Calculated properties

Within r²SCAN+rVV10, the reaction SiH3CH3(g) → SiH2CH3* + H* (dissociative adsorption; SiH2CH3 goes to the C atom and H to the Si atom) at the two atoms of one dimer (bare Si and bare C) on clean Si(001)-(2×1) (lateral cell area of 2.36 nm²) is found to have a d(Si–C) at the TS (bond formed) of 2.62 Å, a d(H–Si) at the TS (bond formed) of 1.65 Å, a R(Si-H) in the transition-state geometry, bond broken of 1.63 Å and a lower bound on ν<sub>imag</sub> at the transition state of 130 cm^-1.